Calculated properties

Within HSE06 hybrid DFT, the Mn-Ir-Co-Pb compound MnIrCoPb (F4̄3m, #216) (under an applied pressure of 12 GPa) is found to have a lowest optical phonon at the zone centre (negative if imaginary) of 160.5 cm⁻¹. the Au-Cu-Pd compound AuCu₄Pd (F4̄3m, #216) was studied in r2SCAN meta-GGA, where its lowest optical phonon at the zone centre (negative if imaginary) equals 61.88 cm⁻¹. Within DFT (PBEsol), CoPtCu10 (C2/m) (at 6 GPa) is found to have a lowest optical phonon at the zone centre (negative if imaginary) of 102.0 cm⁻¹. Within DFT (PBEsol), the Ta-Co compound Ta₂Co (I4/mcm, #140) ((110) biaxial strain, ε = +2%) is found to have a lowest optical phonon at the zone centre (negative if imaginary) of 95.79 cm⁻¹. RbMgH2F (P4/mmm) (+1.5% uniaxial strain along [110]) was studied in PBEsol+D4, where its lowest optical phonon at the zone centre (negative if imaginary) equals 151.4 cm⁻¹, its mean electronic relative permittivity equals 3.147 and its long-wavelength refractive index (mean over directions) equals 1.774. Within r2SCAN meta-GGA, the tantalum molybdenum carbide Ta₄MoC₄ (I4/m, #87) is found to have a lowest optical phonon at the zone centre (negative if imaginary) of 133.4 cm⁻¹. Ba2 C4 Ca1 Cd1 O12 (Pm, #6) was studied in DFT (PBEsol), where its lowest optical phonon at the zone centre (negative if imaginary) equals 28.52 cm⁻¹, its mean electronic relative permittivity equals 3.050 and its long-wavelength refractive index (mean over directions) equals 1.746. ordered Mg₀.₈Zn₀.₂O (Immm, #71) ((010) biaxial strain, ε = -2%) was studied in DFT (PBEsol), where its lowest optical phonon at the zone centre (negative if imaginary) equals 158.8 cm⁻¹, its mean lattice thermal conductivity at 300 K equals 20.95 W/(m K) and its mean lattice thermal conductivity at 300 K with a single isotope of each element equals 21.84 W/(m K). Within HSE06+D3(BJ), the indium aluminum telluride InAlTe₃ (C2/m, #12) is found to have a lowest optical phonon at the zone centre (negative if imaginary) of 33.65 cm⁻¹. Within HSE06 hybrid DFT, ScTaP2 (R-3m) is found to have a lowest optical phonon at the zone centre (negative if imaginary) of 130.2 cm⁻¹. Within r2SCAN meta-GGA, the lanthanum copper manganese germanide LaCuMnGe₂ (I4̄m2, #119) is found to have a lowest optical phonon at the zone centre (negative if imaginary) of 80.50 cm⁻¹. the potassium zirconium tungsten oxide K₂ZrWO₆ (Fm3̄m, #225) was studied in r2SCAN meta-GGA, where its lowest optical phonon at the zone centre (negative if imaginary) equals 107.4 cm⁻¹, its mean lattice thermal conductivity at 300 K equals 9.002 W/(m K) and its mean lattice thermal conductivity at 300 K with a single isotope of each element equals 9.101 W/(m K). Within DFT (PBEsol), MgZr2Al (P4/mmm) is found to have a lowest optical phonon at the zone centre (negative if imaginary) of 159.6 cm⁻¹, a resistivity from phonons at 300 K (in the basal plane) of 23.63 μΩ cm, a resistivity from phonons at 300 K (along c) of 46.84 μΩ cm, an electron-phonon coupling constant λ of 0.476 and an electrons' mean free path at 300 K of 4.435 nm. the Li-Zr-Rh-Pb compound LiZrRhPb (F4̄3m, #216) was studied in PET-MAD-S 1.6 (machine-learned potential), where its lowest optical phonon at the zone centre (negative if imaginary) equals 137.5 cm⁻¹, its mean lattice thermal conductivity at 300 K equals 2.941 W/(m K) and its mean lattice thermal conductivity at 300 K with a single isotope of each element equals 2.973 W/(m K). Bi1 F8 Mg1 Sb1 (Cm, #8) was studied in HSE06+D3(BJ), where its lowest optical phonon at the zone centre (negative if imaginary) equals 92.57 cm⁻¹. LaEu3Fe4C4 (I4mm) was studied in DFT (PBEsol), where its lowest optical phonon at the zone centre (negative if imaginary) equals 62.57 cm⁻¹. Within r2SCAN meta-GGA, ordered Si₀.₅Ge₀.₅ (Amm2, #38) (+3% shear, axes [100] and [001]) is found to have a lowest optical phonon at the zone centre (negative if imaginary) of 75.76 cm⁻¹. Within PET-OMAD-S (machine-learned potential), Cd1 Hg1 S3 Se1 Zn2 (Pm, #6) ((001) biaxial strain, ε = -2.4%) is found to have a lowest optical phonon at the zone centre (negative if imaginary) of 20.22 cm⁻¹. Within r2SCAN meta-GGA, ordered Ge₀.₅Si₄.₅C (Pmm2, #25) (under uniaxial strain of +2.4% in the [100] direction) is found to have a lowest optical phonon at the zone centre (negative if imaginary) of 90.25 cm⁻¹. Within HSE06 hybrid DFT, Ag2 Rb2 Se1 Te1 (P6̄m2, #187) ((101̄0) biaxial strain, ε = -3%) is found to have a lowest optical phonon at the zone centre (negative if imaginary) of 39.44 cm⁻¹. the Co-Cu compound CoCu₅ (P4/mmm, #123) was studied in HSE06 hybrid DFT (remark: doubtful: the result may have an error that comes from the set-up or the analysis), where its lowest optical phonon at the zone centre (negative if imaginary) equals -131.9 cm⁻¹. the zinc aluminum bismuth oxide Zn₂AlBiO₆ (R3, #146) ((112̄0) biaxial strain, ε = -3%) was studied in DFT (PBEsol), where its lowest optical phonon at the zone centre (negative if imaginary) equals 125.4 cm⁻¹. Within PET-OMat-S (machine-learned potential), the La-Ni-Ga compound LaNi₂Ga (R3̄m, #166) is found to have a lowest optical phonon at the zone centre (negative if imaginary) of 84.39 cm⁻¹. the nickel copper telluride NiCuTe (F4̄3m, #216) (under an applied pressure of 10 GPa) was studied in SevenNet-l3i5 (machine-learned potential), where its lowest optical phonon at the zone centre (negative if imaginary) equals 117.1 cm⁻¹.